{"compound": "AuPt12Mn3", "space_group": "P4/mmm", "method": "DFT (r2SCAN)", "PDOS(E_F) of manganese 3d orbitals per eV per atom of Mn": 0.21, "PDOS(E_F) of platinum 5d orbitals per eV per atom of Pt": 0.82, "PDOS(E_F) of gold 5d orbitals per eV per atom of Au": 0.25}
{"compound": "CoMoHf2", "space_group": "P4/mmm", "method": "DFT (r2SCAN)", "PDOS(E_F) of hafnium 5d orbitals per eV per atom of Hf": 0.43, "PDOS(E_F) of molybdenum 4d orbitals per eV per atom of Mo": 1.25, "PDOS(E_F) of cobalt 3d orbitals per eV per atom of Co": 0.49}
{"compound": "AuPtLa2", "space_group": "Amm2", "method": "DFT (r2SCAN)", "PDOS(E_F) of lanthanum 5d orbitals per eV per atom of La": 1.06, "PDOS(E_F) of lanthanum 4f orbitals per eV per atom of La": 0.11, "PDOS(E_F) of platinum 5d orbitals per eV per atom of Pt": 0.12, "PDOS(E_F) of gold 5d orbitals per eV per atom of Au": 0.053}
{"compound": "Pd4Au2Al", "space_group": "P1", "method": "DFT (r2SCAN)", "PDOS(E_F) of palladium 4d orbitals per eV per atom of Pd": 0.30, "PDOS(E_F) of gold 5d orbitals per eV per atom of Au": 0.11, "PDOS(E_F) of aluminum 3p orbitals per eV per atom of Al": 0.28}
{"compound": "Al3Zn2Ag6", "space_group": "R-3m", "method": "DFT (r2SCAN)", "PDOS(E_F) of silver 4d orbitals per eV per atom of Ag": 0.053, "PDOS(E_F) of zinc 3d orbitals per eV per atom of Zn": 0.005, "PDOS(E_F) of aluminum 3p orbitals per eV per atom of Al": 0.31}
{"compound": "Sn6Fe6Y", "space_group": "Immm", "method": "DFT (r2SCAN)", "PDOS(E_F) of yttrium 4d orbitals per eV per atom of Y": 0.59, "PDOS(E_F) of iron 3d orbitals per eV per atom of Fe": 0.48, "PDOS(E_F) of tin 5s orbitals per eV per atom of Sn": 0.034, "PDOS(E_F) of tin 5p orbitals per eV per atom of Sn": 0.16}
{"compound": "FeNi2Se3", "space_group": "P2_1/m", "method": "r²SCAN+rVV10", "PDOS(E_F) of nickel 3d orbitals per eV per atom of Ni": 0.83, "PDOS(E_F) of iron 3d orbitals per eV per atom of Fe": 0.43, "PDOS(E_F) of selenium 4p orbitals per eV per atom of Se": 0.41}
{"compound": "LaMg2In", "space_group": "P4/mmm", "method": "DFT (r2SCAN)", "PDOS(E_F) of lanthanum 5d orbitals per eV per atom of La": 1.16, "PDOS(E_F) of lanthanum 4f orbitals per eV per atom of La": 0.068, "PDOS(E_F) of indium 5s orbitals per eV per atom of In": 0.008, "PDOS(E_F) of indium 5p orbitals per eV per atom of In": 0.60}
{"compound": "Sn2PtCa8", "space_group": "C2/m", "method": "DFT (r2SCAN)", "PDOS(E_F) of calcium 3d orbitals per eV per atom of Ca": 0.25, "PDOS(E_F) of platinum 5d orbitals per eV per atom of Pt": 0.080, "PDOS(E_F) of tin 5s orbitals per eV per atom of Sn": 0.005, "PDOS(E_F) of tin 5p orbitals per eV per atom of Sn": 0.086}
{"compound": "NiTi2", "space_group": "I4/mcm", "method": "DFT (r2SCAN)", "PDOS(E_F) of titanium 3d orbitals per eV per atom of Ti": 1.10, "PDOS(E_F) of nickel 3d orbitals per eV per atom of Ni": 0.37}
{"compound": "Al6Cu6Mg", "space_group": "Immm", "method": "DFT (r2SCAN)", "PDOS(E_F) of copper 3d orbitals per eV per atom of Cu": 0.092, "PDOS(E_F) of aluminum 3p orbitals per eV per atom of Al": 0.32}
{"compound": "La3Ge3Si", "space_group": "Imm2", "method": "DFT (r2SCAN)", "PDOS(E_F) of lanthanum 5d orbitals per eV per atom of La": 0.62, "PDOS(E_F) of lanthanum 4f orbitals per eV per atom of La": 0.094, "PDOS(E_F) of germanium 4s orbitals per eV per atom of Ge": 0.030, "PDOS(E_F) of germanium 4p orbitals per eV per atom of Ge": 0.27, "PDOS(E_F) of silicon 3p orbitals per eV per atom of Si": 0.21}
{"compound": "Y6GeSe2S3", "space_group": "C2/m", "method": "DFT (r2SCAN)", "PDOS(E_F) of yttrium 4d orbitals per eV per atom of Y": 0.59, "PDOS(E_F) of germanium 4s orbitals per eV per atom of Ge": 0.003, "PDOS(E_F) of germanium 4p orbitals per eV per atom of Ge": 0.13, "PDOS(E_F) of selenium 4p orbitals per eV per atom of Se": 0.072, "PDOS(E_F) of sulfur 3p orbitals per eV per atom of S": 0.053}
{"compound": "Nb4Mo3Mn", "space_group": "P4/mmm", "method": "DFT (r2SCAN)", "PDOS(E_F) of niobium 4d orbitals per eV per atom of Nb": 0.43, "PDOS(E_F) of molybdenum 4d orbitals per eV per atom of Mo": 0.52, "PDOS(E_F) of manganese 3d orbitals per eV per atom of Mn": 0.69}
{"compound": "Pd4BaGe", "space_group": "C2/m", "method": "DFT (r2SCAN)", "PDOS(E_F) of barium 5d orbitals per eV per atom of Ba": 0.34, "PDOS(E_F) of palladium 4d orbitals per eV per atom of Pd": 0.32, "PDOS(E_F) of germanium 4s orbitals per eV per atom of Ge": 0.11, "PDOS(E_F) of germanium 4p orbitals per eV per atom of Ge": 0.58}
{"compound": "AlCuHf2", "space_group": "Amm2", "method": "DFT (r2SCAN)", "PDOS(E_F) of hafnium 5d orbitals per eV per atom of Hf": 1.23, "PDOS(E_F) of copper 3d orbitals per eV per atom of Cu": 0.21, "PDOS(E_F) of aluminum 3p orbitals per eV per atom of Al": 0.33}